Simulation summary

[r2SCAN] amorphous As25Se44S24Te7 (remark: a learned potential made the glass): DC dielectric constant = 10.0
[r2SCAN with HSE06's shift] amorphous Ge₁₉S₇₁Te₁₀ (remark: a learned potential made the glass): refractive index at a wavelength of 1550 nm = 2.264
[r2SCAN with HSE06's shift] amorphous Ge₂₄As₁₀Te₅₈Se₈ (remark: a learned potential made the glass): refractive index at a wavelength of 1550 nm = 4.157
[r2SCAN with HSE06's shift] amorphous As29Sb20Te51 (remark: a learned potential made the glass): refractive index at a wavelength of 1550 nm = 4.752